Computed values

Task: estimate the DFT-PBEsol result for the (100) surface plane of Au5CuSn6 in C2/m (d_slab = 19.8 Å).
Answer: WF 4.65 eV

Q: What does DFT-PBE give for a neutral Sb-site vacancy (V(Sb)) (next to 6 Te) in a sheet of BiSbSeTe2 (20-site supercell) (remark: doubtful)?
A: The WF is 4.92 eV.

Q: What does DFT-HSE06 give for the (11-20) surface plane of ZrBeSi in P6_3/mmc (d_slab = 9.3 Å)?
A: The WF is 4.51 eV.

Q: What does DFT-PBE give for the (110) surface plane of ordered Hf0.5Zr0.5N in P4/mmm (d_slab = 9.0 Å)?
A: The WF is 2.03 eV.

Task: estimate the optB88-vdW result for the (110) surface plane of ordered W0.5Mo0.5Si2 in P4/mmm (d_slab = 6.8 Å).
Answer: WF 4.53 eV

Q: What does LAK give for a substitutional Pb impurity at the Bi site (Pb(Bi)) in a sheet of BiSbS3 (1 out of 4) (remark: doubtful)?
A: The WF is 6.16 eV.

Task: estimate the revPBE+D3(BJ) result for the (0001) surface of Mg3Au in P63/mmc (17.0 Å film).
Answer: WF 3.18 eV

Q: What does vdW-DF give for the (100) surface plane of CoNi6 in C2/m (d_slab = 9.9 Å)?
A: The WF is 4.29 eV.

Task: estimate the DFT-PBEsol result for the (100) surface plane of OsRuAl4 in C2/m (d_slab = 12.5 Å).
Answer: WF 3.09 eV

Q: What does DFT (LDA) give for the (100) surface plane of anti-rutile Ti2N (d_slab = 9.9 Å)?
A: The WF is 2.66 eV.

Q: What does rev-vdW-DF2 give for the (110) surface of Si2CGe in I-42d (5.3 Å film)?
A: The WF is 4.92 eV.

Task: estimate the DFT-PBE result for the (100) surface of D022-TiGa3 in I4/mmm (5.7 Å film).
Answer: WF 4.28 eV

Task: estimate the DFT-PBEsol result for the (0001) surface of Co2AlSi2 in P-3m1 (13.9 Å film).
Answer: WF 5.01 eV

Q: What does DFT-PBEsol give for a sheet of VSnS4 in C2/m (2 layers)?
A: The WF is 6.01 eV.

Task: estimate the vdW-DF-cx result for a freestanding sheet of ZrSnSe4 in P2/m (1-layer slab).
Answer: WF 5.88 eV

Task: estimate the DFT-PBEsol result for the (100) surface plane of SrCuZnGe2 in I-4m2 (d_slab = 6.3 Å).
Answer: WF 3.84 eV

In the lab, the (10-10) surface of Ru (P63/mmc) shows a work function of 4.6 eV (single crystal, (10-10) face, recommended from several methods).
Q: What does optB88-vdW give for the (10-10) surface plane of hcp Ru (d_slab = 7.0 Å)?
A: The WF is 5.19 eV.

Task: estimate the DFT-PBE result for the (100) surface of CrB-type SrSi in Cmcm (4.8 Å film).
Answer: WF 2.77 eV

Q: What does DFT-PBEsol give for the (100) surface plane of LaRhGe3 in I4mm (d_slab = 4.4 Å)?
A: The WF is 4.26 eV.

Q: What does vdW-DF-cx give for the (100) surface plane of ordered W0.5Mo0.5 in Cmmm (d_slab = 11.0 Å)?
A: The WF is 4.22 eV.

Q: What does DFT-PBEsol give for the (111) surface plane of L12 MnPt3 in Pm-3m (d_slab = 20.1 Å)?
A: The WF is 5.33 eV.

Task: estimate the DFT-PBE result for the (110) surface plane of Heusler Co2MnSi in Fm-3m (d_slab = 7.8 Å).
Answer: WF 4.62 eV

Q: What does DFT-PBEsol give for the (10-10) surface plane of Ti2Ga in P6_3/mmc (d_slab = 11.6 Å)?
A: The WF is 3.92 eV.

Task: estimate the DFT-r2SCAN result for the (10-10) surface plane of W2Ta in P-3m1 (d_slab = 7.9 Å).
Answer: WF 4.31 eV

Q: What does DFT-r2SCAN give for the (100) surface plane of NbMo5 in P2/m (d_slab = 11.0 Å)?
A: The WF is 3.89 eV.

Task: estimate the DFT (LDA) result for a freestanding sheet of Fe2AsCl in P4mm (1-layer slab) (remark: doubtful).
Answer: WF 4.90 eV

Q: What does PBE+D3(BJ) give for a sheet of Hf3SSe2Te3 in Cm (1 layer) (remark: doubtful)?
A: The WF is 4.69 eV.

Q: What does DFT-r2SCAN give for a (10-10)-oriented film of Pd (~14 Å thick, outermost Pd replaced by Ag)?
A: The WF is 4.71 eV.

Task: estimate the DFT-PBEsol result for a (001)-oriented film of W2Re (~13 Å slab cut parallel to {110} of the cubic parent structure, with Mo occupying the outermost W sites).
Answer: WF 4.84 eV

In the lab, Sn (β (white), I41/amd) shows a work function of 4.42 eV (photoelectric).
Q: What does WC give for the (110) surface plane of β-Sn (d_slab = 8.4 Å)?
A: The WF is 4.43 eV.

Q: What does AM05 give for the (100) surface plane of NaAlSi in P4/nmm (d_slab = 6.1 Å)?
A: The WF is 3.50 eV.

Task: estimate the DFT-PBE result for the (0001) surface plane of WPb2 in P6_222 (d_slab = 5.1 Å).
Answer: WF 3.81 eV